Calculated properties

Task: estimate the DFT (r2SCAN) result for HfH2S (space group No. 160).
Answer: Hf root mean square displacement (1D RMSD) at 0 K 0.028 Å, H root mean square displacement (1D RMSD) at 0 K 0.128 Å and S root mean square displacement (1D RMSD) at 0 K 0.044 Å

Task: estimate the DFT (r2SCAN) result for wurtz-stannite copper zinc silicon sulfide.
Answer: Cu root mean square displacement (1D RMSD) at 0 K 0.051 Å, Zn root mean square displacement (1D RMSD) at 0 K 0.048 Å, Si root mean square displacement (1D RMSD) at 0 K 0.047 Å and S root mean square displacement (1D RMSD) at 0 K 0.049 Å